Calculated properties

crystal  space group  functional  r2SCAN electron-phonon coupling constant λ at a doping of 0.05 electrons per atom  α²F-weighted log-average phonon energy from r2SCAN with 0.05 excess electrons per atom [meV]  Tc (anisotropic, r2SCAN, 0.05 e⁻/atom doping) [K]  r2SCAN superconducting transition temperature at a doping of 0.05 electrons per atom [K]  experiment
CdAlON  Pca21  r2SCAN meta-GGA  0.374  19.8  0.6  0.5  -
Ag₂HgO₂  P4₃2₁2  r2SCAN meta-GGA  0.199  18.2  0.0  0.0  -
MoTe₂  P6₃/mmc  r2SCAN meta-GGA  0.42  11.1  0.9  0.6  MoTe2 (Td, Pmn21): superconducting temperature 2.5 K (exfoliated bilayer)
Bi2S3  Pnma  r2SCAN meta-GGA  0.98  8.1  6.2  6.0  -
BaCaSn  Pnma  r2SCAN meta-GGA  0.35  9.0  0.2  0.2  -
AuCl₂  P1̄  r2SCAN meta-GGA  0.333  7.5  0.1  0.0  -
orthorhombic CaTiO3  Pnma  r2SCAN meta-GGA  0.164  39.7  0.0  0.0  -